Q: What does rev-vdW-DF2 give for adsorbed AlClI2 → adsorbed AlClI + adsorbed I on θ-CuAl2(101) with Al/Cu termination (remark: this method puts whole depositions too far uphill)?
A: The reaction energy (each species adsorbed separately) is -0.10 eV.

Task: estimate the HSE06-D3(BJ)//r²SCAN+rVV10 result for the reaction C3H8(g) → CH(CH3)2* + H* (dissociative adsorption; CH(CH3)2 goes to the In adatom and H to the In rest atom) at an adatom and the nearest rest atom (bare In and bare In) on 2×2 In adatom structure of clean InN(0001) (1.30 nm² cell) (remark: not checked against measurements).
Answer: reaction energy (from the separated reactants to the product) -0.17 eV

Task: estimate the r²SCAN+rVV10 result for the ligand transfer F* + GaCl3 → Cl* + GaFCl2, which hands Cl to a top Ga atom (originally bonded to 3 F and 2 O) on fluorinated β-Ga2O3(010), θ(F) = 11.6 nm⁻² (1.37 nm² cell) (remark: not checked against measurements; the ligand ends on another atom; the surface is metastable, as it has a lower form).
Answer: reaction energy (from the most strongly bound state found to the separated products) 2.18 eV

Q: What does HSE06-D3(BJ)//r²SCAN+rVV10 give for the reaction O-H* + O-HfCl3* → (O)2HfCl2* + HCl (later ligand exchange; following O-H* + HfCl4 → O-HfCl3* + HCl; the grafted Hf is bonded to one O and one OH of the surface) on amorphous HfO2 with 6.7 OH groups per square nanometer (1.19 nm² cell) (remark: not checked against measurements; one patch of a glass that a learned potential made)?
A: The reaction energy (to the separated products, at the best site found) is 1.00 eV.

Q: What does optB88-vdW//rev-vdW-DF2 give for the reaction Ta((CH3)3CN)(N(CH3)2)2(NH2)* + H* → Ta((CH3)3CN)(N(CH3)2)(NH2)* + HN(CH3)2* on N-terminated ε-TaN(10-11) (remark: this method puts whole depositions too far uphill)?
A: The reaction energy (each species adsorbed separately) is -0.01 eV.

Task: estimate the rev-vdW-DF2//r²SCAN+rVV10 result for the etch step Br(g) → Br (on its neighbour Si), with the surface's Si-Si parted (the first reaction of Br• near the Si-Si chain bond of (*Si)(*SiF)2SiF) on Si(110) capped by a monolayer of F, one on each topmost Si (1.25 nm² cell) (remark: not checked against measurements; without the halogen atom's spin-orbit coupling).
Answer: reaction energy (from the separated reactants to the product) -1.21 eV

Task: estimate the ωB97M-V//r²SCAN+rVV10 result for the reaction Ga(C2H5)2* → GaC2H5* + H* + C2H4(g) (β-hydride elimination; the group's β H atom goes to a surface Ga atom that is three or more bonds from its site) at two bonded surface atoms (Ga-H and Sb-Ga(C2H5)2) on otherwise clean GaSb(110) surface (1.58 nm² cell) (remark: not checked against measurements).
Answer: reaction energy (to the separated products) 1.58 eV, reaction energy (to the adsorbed products, before desorption) 0.95 eV and desorption energy of the gaseous product 0.63 eV

Task: estimate the rev-vdW-DF2 result for Mo(NH2)(PF3)3_ads → Mo(NH2)(PF3)2_ads + PF3_ads on Mo2N(001) (β phase, Mo/N surface termination) (remark: this method puts whole depositions too far uphill).
Answer: reaction energy (each species adsorbed separately) 0.29 eV